Simulation summary

[BLYP] CuCoBa2N2 (Pmmm, orthorhombic): density of states N(E) averaged over approximately EF ± 0.4 eV = 0.605 states/eV per atom, maximum spin magnetic moment on a single atom = 1.013 Bohr magnetons